First-principles data

r²SCAN run on Ba5Ge3F (I4/mcm) (remark: metallic, and in good metals electrons carry most of the heat) finished: bulk modulus divided by modulus of rigidity = 1.73, longitudinal acoustic velocity = 3.23 km/s, transverse elastic wave velocity vt = 1.85 km/s, mean sound velocity vm = 2.05 km/s, Debye characteristic temperature = 189 K, κ_min = 0.37 W/m·K
r²SCAN run on V3SiC (Pnma) (remark: metallic, and in good metals electrons carry most of the heat) finished: bulk modulus divided by modulus of rigidity = 1.65, longitudinal acoustic velocity = 8.57 km/s, transverse elastic wave velocity vt = 4.97 km/s, mean sound velocity vm = 5.51 km/s, Debye characteristic temperature = 729 K, κ_min = 2.0 W/m·K
r²SCAN run on Ca3RhIn3Ge2 (P-62m) (remark: metallic, and in good metals electrons carry most of the heat) finished: bulk modulus divided by modulus of rigidity = 1.67, longitudinal acoustic velocity = 4.50 km/s, transverse elastic wave velocity vt = 2.60 km/s, mean sound velocity vm = 2.89 km/s, Debye characteristic temperature = 303 K, κ_min = 0.67 W/m·K
r²SCAN+rVV10 run on C4H8CdF4MoN2O4 (P3_221) finished: bulk modulus divided by modulus of rigidity = 2.16, longitudinal acoustic velocity = 3.80 km/s, transverse elastic wave velocity vt = 2.03 km/s, mean sound velocity vm = 2.27 km/s, Debye characteristic temperature = 310 K, κ_min = 0.92 W/m·K
r²SCAN run on Ca6Pd2N (P21/c) (remark: metallic, and in good metals electrons carry most of the heat) finished: bulk modulus divided by modulus of rigidity = 2.15, longitudinal acoustic velocity = 4.30 km/s, transverse elastic wave velocity vt = 2.30 km/s, mean sound velocity vm = 2.57 km/s, Debye characteristic temperature = 257 K, κ_min = 0.56 W/m·K
r²SCAN run on Ba3Au4Ge4 (Immm) (remark: metallic, and in good metals electrons carry most of the heat) finished: bulk modulus divided by modulus of rigidity = 2.36, longitudinal acoustic velocity = 3.29 km/s, transverse elastic wave velocity vt = 1.71 km/s, mean sound velocity vm = 1.91 km/s, Debye characteristic temperature = 193 K, κ_min = 0.43 W/m·K
r²SCAN run on SrCa12Ag6 (Im-3) (remark: metallic, and in good metals electrons carry most of the heat) finished: bulk modulus divided by modulus of rigidity = 2.97, longitudinal acoustic velocity = 3.25 km/s, transverse elastic wave velocity vt = 1.57 km/s, mean sound velocity vm = 1.76 km/s, Debye characteristic temperature = 162 K, κ_min = 0.34 W/m·K
r²SCAN run on La2Zn3InGa4 (P-4m2) (remark: metallic, and in good metals electrons carry most of the heat) finished: bulk modulus divided by modulus of rigidity = 1.81, longitudinal acoustic velocity = 4.33 km/s, transverse elastic wave velocity vt = 2.45 km/s, mean sound velocity vm = 2.72 km/s, Debye characteristic temperature = 296 K, κ_min = 0.69 W/m·K